Relaxed structures from a DFT study of an As vacancy near the interface of pseudomorphic Al0.25Ga0.75As on GaAs(001)

They can include metastable forms and reference structures, such as a clean host or a free molecule. Learned potentials proposed many of the starting structures, and made any amorphous part.

A periodic cell (Al24As191Ga168, charge -1), relaxed in HSE06:
383
Lattice="11.3359 11.3359 0 -11.3359 11.3359 0 0 0 34.0223" pbc="T T T"
As 1.415 1.417 0.684
As -1.414 4.254 0.682
As 4.251 4.252 0.683
As -4.253 7.085 0.677
As 1.415 7.084 0.681
As 7.084 7.085 0.674
As -7.086 9.92 0.683
As -1.419 9.919 0.677
As 4.255 9.922 0.673
As 9.922 9.923 0.683
As -4.257 12.75 0.681
As 1.416 12.753 0.662
As 7.088 12.755 0.68
As -1.418 15.589 0.673
As 4.256 15.593 0.678
As 1.416 18.421 0.681
Ga 0 2.835 2.105
Ga -2.835 5.669 2.101
Ga 2.833 5.669 2.103
Ga -5.668 8.502 2.102
Ga -0.002 8.503 2.101
Ga 5.668 8.503 2.098
Ga -8.503 11.337 2.105
Ga -2.836 11.336 2.1
Ga 2.831 11.337 2.092
Ga 8.503 11.338 2.103
Ga -5.67 14.17 2.104
Ga 0.003 14.171 2.092
Ga 5.669 14.172 2.1
Ga -2.835 17.005 2.098
Ga 2.835 17.005 2.101
Ga 0 19.839 2.103
As -1.417 1.418 3.527
As -4.252 4.253 3.524
As 1.416 4.253 3.526
As -7.084 7.085 3.525
As -1.418 7.086 3.524
As 4.252 7.087 3.522
As -9.92 9.92 3.527
As -4.252 9.92 3.524
As 1.416 9.922 3.52
As 7.083 9.92 3.523
As -7.085 12.752 3.527
As -1.414 12.754 3.518
As 4.248 12.753 3.518
As -4.251 15.589 3.523
As 1.416 15.587 3.52
As -1.417 18.42 3.523
Ga -0.001 0.001 4.946
Ga -2.836 2.835 4.945
Ga 2.834 2.835 4.945
Ga -5.669 5.668 4.946
Ga -0.001 5.67 4.946
Ga 5.668 5.669 4.943
Ga -8.502 8.502 4.945
Ga -2.834 8.503 4.945
Ga 2.833 8.504 4.942
Ga 8.501 8.502 4.942
Ga -5.667 11.336 4.947
Ga 0 11.338 4.942
Ga 5.665 11.337 4.942
Ga -2.832 14.17 4.941
Ga 2.833 14.17 4.941
Ga 0 17.003 4.943
As 1.417 1.418 6.366
As -1.419 4.252 6.366
As 4.251 4.252 6.365
As -4.251 7.086 6.367
As 1.417 7.088 6.365
As 7.084 7.086 6.365
As -7.085 9.918 6.367
As -1.416 9.921 6.365
As 4.249 9.921 6.366
As 9.917 9.918 6.365
As -4.248 12.754 6.366
As 1.417 12.754 6.366
As 7.081 12.754 6.366
As -1.417 15.586 6.366
As 4.249 15.586 6.366
As 1.416 18.42 6.366
Ga -0.001 2.835 7.786
Ga -2.835 5.669 7.789
Ga 2.834 5.669 7.786
Ga -5.668 8.502 7.789
Ga 0 8.504 7.789
Ga 5.667 8.503 7.786
Ga -8.502 11.336 7.786
Ga -2.832 11.337 7.79
Ga 2.833 11.337 7.79
Ga 8.5 11.336 7.786
Ga -5.667 14.171 7.786
Ga 0 14.169 7.79
Ga 5.665 14.17 7.79
Ga -2.835 17.004 7.786
Ga 2.833 17.003 7.789
Ga -0.001 19.837 7.786
As -1.418 1.417 9.205
As -4.252 4.251 9.209
As 1.416 4.252 9.205
As -7.085 7.084 9.209
As -1.418 7.087 9.209
As 4.251 7.086 9.207
As -9.92 9.919 9.205
As -4.251 9.919 9.209
As 1.416 9.92 9.211
As 7.084 9.919 9.207
As -7.086 12.754 9.205
As -1.415 12.753 9.214
As 4.248 12.754 9.214
As -4.252 15.588 9.207
As 1.416 15.586 9.211
As -1.419 18.421 9.207
Ga 0 0 10.628
Ga -2.834 2.833 10.629
Ga 2.832 2.834 10.627
Ga -5.668 5.668 10.634
Ga 0 5.668 10.629
Ga 5.667 5.668 10.631
Ga -8.503 8.502 10.629
Ga -2.835 8.502 10.634
Ga 2.835 8.502 10.631
Ga 8.501 8.502 10.631
Ga -5.67 11.337 10.628
Ga 0.002 11.335 10.64
Ga 5.669 11.335 10.632
Ga -2.837 14.171 10.632
Ga 2.83 14.17 10.64
Ga -0.003 17.005 10.631
As 1.416 1.417 12.047
As -1.416 4.249 12.047
As 4.247 4.251 12.047
As 1.417 7.084 12.049
As -7.087 9.921 12.047
As 9.921 9.919 12.047
As -4.257 12.755 12.049
As 7.089 12.751 12.049
As 1.416 18.422 12.049
As -4.251 7.085 12.055
As 7.084 7.085 12.052
As -1.42 9.919 12.056
As 4.253 9.916 12.052
As 1.416 12.752 12.066
As -1.422 15.59 12.052
As 4.253 15.587 12.056
Ga -0.001 2.832 13.473
Ga -2.831 5.664 13.474
Ga 2.831 5.666 13.473
Ga -5.673 8.505 13.474
Ga 0 8.498 13.474
Ga 5.669 8.501 13.479
Ga -8.504 11.337 13.472
Ga -2.843 11.337 13.475
Ga 2.848 11.335 13.483
Ga 8.51 11.337 13.474
Ga -5.678 14.168 13.474
Ga -0.015 14.17 13.482
Ga 5.675 14.168 13.475
Ga -2.838 17.005 13.479
Ga 2.832 17.007 13.474
Ga 0.001 19.839 13.473
As -1.41 1.414 14.896
As -4.24 4.242 14.895
As 1.415 4.248 14.892
As -7.09 7.092 14.894
As -1.413 7.078 14.895
As 4.247 7.082 14.893
As -9.919 9.921 14.891
As -4.263 9.927 14.895
As 1.414 9.923 14.889
As 7.096 9.917 14.892
As 4.282 12.742 14.905
As -7.095 12.755 14.895
As -1.45 12.764 14.904
As -4.265 15.588 14.893
As 1.419 15.581 14.887
As -1.416 18.423 14.893
Ga -2.82 2.83 16.329
Ga 2.817 2.827 16.327
Ga -5.666 5.666 16.299
Ga 0.002 5.656 16.326
Ga 5.656 5.661 16.323
Ga -8.506 8.511 16.325
Ga -2.838 8.503 16.3
Ga 2.834 8.507 16.311
Ga -11.323 11.34 16.326
Ga -5.686 11.338 16.327
Ga -0.011 11.347 16.299
Ga 5.72 11.341 16.346
Ga -2.888 14.165 16.345
Ga 2.844 14.16 16.3
Ga -0.002 16.996 16.308
Ga -2.826 19.843 16.323
As 4.226 4.252 17.744
As -4.252 7.084 17.713
As 1.41 7.097 17.729
As 7.083 7.083 17.723
As -1.439 9.945 17.71
As 4.263 9.926 17.72
As 1.416 12.753 17.715
As -1.43 15.58 17.72
As 4.274 15.562 17.71
As 1.421 18.404 17.724
As -1.396 21.252 17.742
As 1.415 1.415 17.757
As -1.399 4.23 17.754
As -7.105 9.939 17.753
As 7.172 12.725 17.79
As -4.34 12.778 17.788
Ga -2.83 5.669 19.132
Ga -5.674 8.499 19.13
Ga -0.012 8.538 19.121
Ga 5.687 8.521 19.142
Ga -2.873 11.348 19.137
Ga 2.844 11.345 19.135
Ga -0.01 14.162 19.134
Ga 5.708 14.159 19.137
Ga -2.856 16.984 19.142
Ga 2.845 16.97 19.12
Ga -0.001 2.806 19.221
Ga 2.829 5.684 19.161
Ga -8.516 11.349 19.221
Ga 0.001 19.816 19.154
Ga 8.653 11.351 19.273
Ga -5.816 14.155 19.27
As -1.457 7.155 20.525
As 1.414 9.939 20.547
As 4.275 12.749 20.55
As -1.438 12.755 20.549
As 1.417 15.571 20.546
As 4.292 18.351 20.526
As -4.193 4.212 20.559
As 1.383 4.304 20.579
As 4.256 7.114 20.553
As 7.118 9.925 20.565
As -4.311 9.959 20.555
As -4.29 15.583 20.568
As -1.423 18.387 20.551
As 1.426 21.202 20.575
As -1.162 1.31 20.786
As -7.332 12.842 20.78
Al -0.042 5.752 21.925
Ga 2.866 19.762 21.916
Ga -2.726 2.797 21.958
Al -5.626 5.626 21.957
Al 5.643 5.681 21.972
Ga -2.876 8.546 21.959
Ga 2.834 8.527 21.971
Al -0.011 11.347 21.959
Al 5.704 11.347 21.972
Al -5.768 11.363 21.962
Ga -2.868 14.16 21.973
Ga 2.846 14.161 21.96
Al -0.002 16.98 21.967
Ga -2.814 19.824 21.97
Ga 2.398 2.939 22.393
Ga -10.851 11.232 22.437
As -1.379 4.298 23.348
As 4.217 4.299 23.396
As -4.254 7.084 23.367
As 1.418 7.109 23.377
As 7.08 7.082 23.381
As -7.126 9.882 23.352
As -1.432 9.941 23.372
As 4.27 9.941 23.375
As -4.305 12.75 23.372
As 7.14 12.749 23.373
As 1.415 12.752 23.374
As -1.433 15.572 23.376
As 4.271 15.571 23.373
As 1.413 18.392 23.372
As -1.381 21.212 23.38
Ga 0.438 2.941 24.366
Al -8.887 11.248 24.413
Ga -2.81 5.679 24.781
Ga 2.882 5.753 24.834
Ga -5.693 8.493 24.779
Ga 0 8.527 24.782
Ga 5.711 8.547 24.794
Ga -2.868 11.348 24.779
Ga 2.846 11.348 24.793
Ga 8.609 11.359 24.783
Ga -5.763 14.146 24.785
Ga -0.011 14.161 24.793
Ga 5.705 14.158 24.776
Ga -2.876 16.964 24.794
Ga 2.833 16.982 24.78
Ga -0.052 19.762 24.817
As -1.167 1.506 25.977
As -7.322 12.663 25.986
As -4.216 4.247 26.19
As 1.44 4.31 26.18
As -1.42 7.115 26.203
As 4.296 7.157 26.235
As -4.291 9.93 26.191
As 1.416 9.941 26.21
As 7.143 9.962 26.199
As -1.437 12.749 26.207
As 4.276 12.754 26.206
As -4.309 15.552 26.202
As 1.415 15.573 26.209
As -1.454 18.352 26.232
As 4.257 18.391 26.202
As 1.389 21.21 26.17
Al 0.007 0.018 27.539
Ga -2.685 2.821 27.484
Ga 2.822 2.82 27.543
Al -5.807 11.353 27.492
Al -5.647 5.651 27.608
Al 0.005 5.692 27.596
Al 5.664 5.672 27.623
Ga -2.856 8.523 27.608
Ga 2.845 8.541 27.633
Al -0.009 11.346 27.618
Al 5.708 11.349 27.614
Ga -2.87 14.16 27.615
Ga 2.844 14.162 27.616
Al -0.01 16.97 27.631
Ga -2.83 19.836 27.619
Ga 2.829 19.823 27.591
As 1.412 1.415 29
As 4.236 4.234 29
As -1.39 4.259 29.008
As -4.254 7.085 29.026
As 1.422 7.1 29.024
As 7.084 7.084 29.039
As -7.106 9.922 29.007
As -1.428 9.929 29.028
As 4.276 9.949 29.042
As 9.939 9.941 28.999
As -4.338 12.727 28.965
As 1.416 12.752 29.036
As 7.172 12.778 28.962
As -1.437 15.565 29.041
As 4.265 15.585 29.027
As 1.41 18.409 29.021
Ga 0.013 2.832 30.43
Ga -2.824 5.664 30.429
Ga 2.83 5.66 30.429
Ga -5.679 8.509 30.429
Ga -0.002 8.51 30.444
Ga -8.516 11.342 30.43
Ga -2.886 11.339 30.409
Ga 8.518 11.34 30.426
Ga -5.684 14.168 30.428
Ga 5.72 14.167 30.406
Ga 2.836 17 30.441
Ga 0.004 19.849 30.428
Ga 5.671 8.505 30.454
Ga 2.845 11.348 30.454
Ga -0.01 14.16 30.454
Ga -2.836 17.003 30.454
As -1.406 1.418 31.862
As -4.241 4.256 31.862
As 1.415 4.253 31.865
As -7.085 7.086 31.862
As -1.412 7.082 31.862
As 4.249 7.077 31.861
As -9.923 9.924 31.865
As -4.267 9.92 31.863
As 1.417 9.928 31.867
As 7.094 9.931 31.861
As -7.091 12.749 31.862
As -1.446 12.739 31.851
As 4.285 12.764 31.851
As -4.264 15.582 31.862
As 1.413 15.587 31.866
As -1.409 18.427 31.861
Al 0.001 0.003 33.284
Ga -2.826 2.834 33.279
Ga 2.833 2.834 33.281
Al -5.665 5.67 33.275
Al 0.001 5.668 33.282
Al 5.664 5.666 33.281
Ga -8.504 8.504 33.28
Ga -2.837 8.502 33.273
Ga 2.833 8.5 33.278
Ga 8.506 8.507 33.279
Al -5.677 11.338 33.282
Al -0.014 11.337 33.273
Al 5.676 11.339 33.28
Ga -2.842 14.169 33.278
Ga 2.849 14.173 33.269
Al 0.001 17.008 33.281

A periodic cell (Al24As191Ga168, charge -2, net moment 1 μB), relaxed in HSE06:
383
Lattice="11.3359 11.3359 0 -11.3359 11.3359 0 0 0 34.0223" pbc="T T T"
As 1.408 1.423 0.684
As -1.425 4.261 0.682
As 4.243 4.257 0.684
As -4.264 7.095 0.679
As 1.405 7.09 0.682
As 7.077 7.089 0.682
As -7.092 9.928 0.683
As -1.431 9.927 0.679
As 4.243 9.928 0.679
As 9.915 9.928 0.685
As -4.263 12.756 0.683
As 1.401 12.765 0.67
As 7.077 12.762 0.682
As -1.422 15.593 0.681
As 4.245 15.603 0.679
As 1.411 18.43 0.683
Ga -0.007 2.841 2.101
Ga -2.844 5.677 2.099
Ga 2.826 5.674 2.102
Ga -5.677 8.51 2.103
Ga -0.011 8.509 2.099
Ga 5.661 8.508 2.099
Ga -8.509 11.343 2.104
Ga -2.844 11.342 2.103
Ga 2.822 11.347 2.093
Ga 8.496 11.344 2.101
Ga -5.675 14.175 2.104
Ga -0.007 14.176 2.102
Ga 5.66 14.181 2.099
Ga -2.84 17.009 2.101
Ga 2.828 17.014 2.103
Ga -0.005 19.844 2.103
As -1.42 1.421 3.525
As -4.256 4.257 3.524
As 1.412 4.255 3.525
As -7.088 7.089 3.527
As -1.423 7.089 3.524
As 4.247 7.088 3.523
As -9.923 9.923 3.528
As -4.257 9.923 3.527
As 1.41 9.926 3.52
As 7.08 9.923 3.523
As -7.088 12.755 3.528
As -1.421 12.756 3.525
As 4.245 12.758 3.519
As -4.254 15.59 3.526
As 1.413 15.592 3.525
As -1.419 18.423 3.525
Ga -0.003 0.003 4.945
Ga -2.837 2.838 4.942
Ga 2.831 2.837 4.944
Ga -5.671 5.671 4.946
Ga -0.004 5.672 4.943
Ga 5.665 5.671 4.944
Ga -8.505 8.505 4.947
Ga -2.837 8.505 4.945
Ga 2.83 8.507 4.939
Ga 8.499 8.505 4.942
Ga -5.671 11.339 4.948
Ga -0.003 11.339 4.944
Ga 5.663 11.34 4.94
Ga -2.836 14.172 4.946
Ga 2.831 14.173 4.943
Ga -0.002 17.006 4.947
As 1.417 1.417 6.366
As -1.417 4.251 6.364
As 4.252 4.251 6.365
As -4.251 7.085 6.367
As 1.417 7.086 6.362
As 7.085 7.085 6.365
As -7.084 9.918 6.369
As -1.417 9.919 6.366
As 4.25 9.919 6.362
As 9.919 9.918 6.365
As -4.249 12.753 6.369
As 1.417 12.753 6.366
As 7.084 12.753 6.362
As -1.416 15.585 6.368
As 4.251 15.586 6.366
As 1.418 18.419 6.369
Ga 0.001 2.833 7.786
Ga -2.832 5.666 7.786
Ga 2.835 5.668 7.785
Ga -5.666 8.5 7.79
Ga 0.002 8.501 7.786
Ga 5.668 8.502 7.785
Ga -8.501 11.335 7.788
Ga -2.831 11.334 7.791
Ga 2.836 11.335 7.786
Ga 8.502 11.335 7.785
Ga -5.667 14.17 7.788
Ga 0.003 14.167 7.791
Ga 5.67 14.168 7.786
Ga -2.833 17.003 7.788
Ga 2.836 17.001 7.791
Ga 0.001 19.837 7.788
As -1.413 1.413 9.204
As -4.246 4.246 9.205
As 1.421 4.247 9.204
As -7.079 7.079 9.209
As -1.412 7.08 9.205
As 4.255 7.082 9.205
As -9.915 9.915 9.207
As -4.245 9.913 9.21
As 1.422 9.914 9.206
As 7.089 9.915 9.205
As -7.081 12.749 9.207
As -1.41 12.747 9.212
As 4.257 12.748 9.205
As -4.247 15.584 9.208
As 1.423 15.58 9.212
As -1.413 18.417 9.208
Ga -2.828 2.829 10.629
Ga -5.659 5.661 10.632
Ga 0.005 5.662 10.629
Ga -8.496 8.497 10.63
Ga -2.826 8.493 10.632
Ga 2.839 8.496 10.63
Ga -11.331 11.333 10.629
Ga -5.663 11.331 10.63
Ga 0.01 11.327 10.635
Ga 5.675 11.332 10.63
Ga -8.498 14.165 10.629
Ga -2.829 14.166 10.632
Ga 2.844 14.161 10.635
Ga -5.664 17 10.631
Ga 0.005 16.999 10.632
Ga -2.83 19.835 10.631
As -1.407 4.241 12.046
As 1.425 7.075 12.047
As -7.076 9.911 12.047
As 4.26 9.911 12.047
As -9.911 12.746 12.047
As -4.244 12.745 12.048
As 7.096 12.745 12.047
As -7.079 15.58 12.047
As -1.41 15.581 12.05
As -4.245 18.416 12.049
As 1.425 18.415 12.048
As -1.409 21.25 12.047
As -4.237 7.072 12.051
As -1.405 9.905 12.051
As 1.435 12.736 12.055
As 4.266 15.576 12.051
Ga 0.009 2.825 13.475
Ga -2.819 5.653 13.48
Ga 2.838 5.656 13.475
Ga -5.656 8.491 13.469
Ga 0.01 8.484 13.479
Ga 5.674 8.497 13.476
Ga -8.493 11.328 13.473
Ga -2.825 11.324 13.469
Ga 2.853 11.318 13.489
Ga 8.515 11.332 13.475
Ga -5.663 14.161 13.473
Ga 0.014 14.158 13.466
Ga 5.687 14.16 13.479
Ga -2.828 16.999 13.475
Ga 2.847 16.996 13.469
Ga 0.01 19.834 13.473
As -1.401 1.406 14.893
As -4.224 4.23 14.901
As 1.429 4.236 14.893
As -7.07 7.072 14.884
As -1.395 7.059 14.901
As 4.257 7.075 14.886
As -9.908 9.912 14.89
As -4.237 9.905 14.884
As 1.433 9.892 14.899
As 7.097 9.914 14.887
As -7.077 12.743 14.89
As -1.402 12.739 14.879
As 4.279 12.739 14.9
As -4.246 15.579 14.887
As 1.432 15.574 14.88
As -1.408 18.418 14.887
Ga -2.801 2.818 16.343
Ga 0.017 5.636 16.342
Ga -5.649 5.654 16.307
Ga -8.485 8.492 16.311
Ga -2.819 8.484 16.307
Ga 2.839 8.463 16.338
Ga -11.315 11.334 16.326
Ga -5.657 11.32 16.31
Ga 0.012 11.32 16.307
Ga 5.708 11.332 16.338
Ga -8.498 14.151 16.327
Ga -2.821 14.156 16.299
Ga 2.851 14.159 16.308
Ga -5.669 16.994 16.316
Ga 0.016 16.996 16.301
Ga -2.822 19.839 16.317
As -4.228 7.062 17.722
As -7.073 9.909 17.725
As -1.398 9.898 17.721
As 4.259 9.913 17.719
As -9.904 12.74 17.749
As -4.234 12.741 17.71
As 1.424 12.746 17.717
As -7.079 15.575 17.73
As -1.409 15.582 17.709
As 4.273 15.57 17.722
As -4.245 18.415 17.717
As 1.428 18.409 17.715
As -1.402 21.252 17.73
As -1.368 4.204 17.776
As 1.445 7.024 17.773
As 7.147 12.726 17.774
Ga -2.808 5.642 19.148
Ga -5.65 8.485 19.134
Ga 0.013 8.47 19.148
Ga 5.673 8.498 19.139
Ga -2.822 11.321 19.132
Ga 2.841 11.329 19.141
Ga -5.665 14.147 19.138
Ga 0.004 14.167 19.136
Ga 5.7 14.159 19.149
Ga -2.824 16.997 19.138
Ga 2.851 16.995 19.133
Ga 0.023 19.842 19.146
Ga 2.829 5.564 19.243
Ga -8.482 11.321 19.178
Ga 8.606 11.339 19.243
Ga 0.047 2.791 19.256
As -7.065 7.064 20.546
As -4.229 9.901 20.546
As -1.416 12.751 20.549
As -4.25 15.586 20.541
As 1.417 15.591 20.549
As -1.414 18.42 20.544
As -4.213 4.223 20.575
As -1.386 7.045 20.573
As 4.259 7.078 20.555
As 1.421 9.913 20.553
As 7.089 9.914 20.555
As 4.26 12.748 20.554
As -7.076 12.77 20.558
As 1.398 21.261 20.566
As -1.25 1.319 20.731
As 1.516 4.086 20.734
Ga -8.482 8.525 21.931
Al -5.686 11.317 21.928
Ga -2.762 2.794 21.975
Al 0.04 5.598 21.974
Al -5.646 5.658 21.962
Ga -2.823 8.479 21.963
Ga 2.837 8.49 21.975
Al -0.001 11.333 21.961
Al 5.679 11.333 21.972
Ga -2.849 14.165 21.972
Ga 2.837 14.173 21.964
Al -5.655 17.009 21.969
Al 0.006 17.019 21.97
Ga -2.843 19.826 21.973
Ga -11.038 11.328 22.374
Ga -8.482 13.865 22.369
As -7.233 10.073 23.348
As -1.367 4.205 23.414
As 4.289 4.292 23.377
As -4.288 7.119 23.384
As 1.415 7.074 23.382
As -1.422 9.926 23.375
As 4.254 9.92 23.381
As 9.882 9.887 23.376
As -4.29 12.763 23.367
As 1.412 12.754 23.376
As 7.09 12.75 23.381
As -1.419 15.594 23.37
As 4.248 15.599 23.375
As -4.254 18.415 23.384
As 1.402 18.458 23.367
Al -9.026 11.868 24.062
Ga 0.134 2.689 24.743
Ga -5.774 8.61 24.732
Ga -2.835 5.667 24.773
Ga 2.854 5.663 24.794
Ga -0.003 8.503 24.782
Ga 5.668 8.498 24.802
Ga 2.832 11.338 24.792
Ga 8.503 11.315 24.795
Ga -2.863 11.356 24.768
Ga -5.711 14.186 24.824
Ga -0.008 14.179 24.791
Ga 5.666 14.173 24.782
Ga -2.837 17.005 24.8
Ga 2.814 17.037 24.769
Ga -0.019 19.882 24.822
As -9.901 10.124 26.001
As -7.288 12.719 25.998
As -4.274 4.276 26.202
As 1.409 4.262 26.198
As -7.12 7.14 26.181
As -1.438 7.102 26.202
As 4.249 7.093 26.225
As 1.407 9.926 26.211
As 7.069 9.923 26.225
As -4.307 9.961 26.181
As -1.43 12.758 26.203
As 4.248 12.758 26.211
As 9.905 12.755 26.203
As -4.254 15.591 26.22
As 1.408 15.606 26.203
As -1.418 18.418 26.218
Ga -8.574 8.643 27.488
Al -5.802 11.41 27.491
Ga -2.847 2.848 27.598
Al -5.7 5.713 27.588
Al -0.015 5.675 27.597
Al 5.666 5.671 27.628
Ga -2.879 8.533 27.585
Ga 2.828 8.509 27.625
Ga 8.498 8.503 27.625
Al -0.014 11.346 27.613
Al 5.658 11.341 27.628
Ga -8.485 14.165 27.562
Ga -2.846 14.178 27.624
Ga 2.823 14.184 27.611
Al -0.008 17.016 27.626
Al 0 22.656 27.568
As 1.397 1.431 29
As -1.43 4.266 29.025
As 4.236 4.254 29.026
As -4.276 7.106 29.02
As 1.395 7.091 29.032
As 7.076 7.09 29.047
As -1.444 9.933 29.02
As 4.24 9.931 29.049
As 9.917 9.936 29.028
As -7.118 9.962 28.984
As -4.321 12.753 28.976
As 1.404 12.762 29.034
As 7.07 12.769 29.035
As -1.421 15.594 29.044
As 4.24 15.617 29.02
As 1.413 18.489 28.977
Ga -0.006 2.838 30.428
Ga -2.851 5.685 30.432
Ga 2.82 5.671 30.439
Ga -5.705 8.539 30.408
Ga -0.023 8.516 30.439
Ga 8.496 11.348 30.441
Ga -8.527 11.361 30.422
Ga -2.886 11.354 30.409
Ga -5.683 14.179 30.436
Ga 5.652 14.192 30.441
Ga 2.813 17.055 30.408
Ga -0.01 19.851 30.437
Ga 5.66 8.509 30.458
Ga 2.82 11.349 30.454
Ga -0.01 14.179 30.455
Ga -2.841 17.01 30.457
As -1.422 1.428 31.869
As -4.266 4.271 31.868
As 1.399 4.26 31.868
As -7.096 7.108 31.854
As -1.432 7.094 31.867
As 4.239 7.086 31.873
As -9.931 9.937 31.864
As -4.28 9.935 31.855
As 1.395 9.931 31.871
As 7.076 9.935 31.875
As -7.099 12.759 31.864
As -1.446 12.753 31.854
As 4.242 12.769 31.872
As -4.266 15.592 31.872
As 1.41 15.619 31.854
As -1.418 18.43 31.873
Al -0.009 0.01 33.282
Ga -2.844 2.846 33.277
Ga 2.823 2.842 33.278
Al -5.684 5.689 33.273
Al -0.013 5.677 33.28
Al 5.657 5.673 33.286
Ga -8.515 8.518 33.276
Ga -2.855 8.517 33.27
Ga 2.82 8.509 33.28
Ga 8.496 8.512 33.283
Al -5.685 11.348 33.28
Al -0.025 11.347 33.277
Al 5.658 11.349 33.285
Ga -2.845 14.176 33.282
Ga 2.822 14.195 33.275
Al -0.006 17.014 33.285
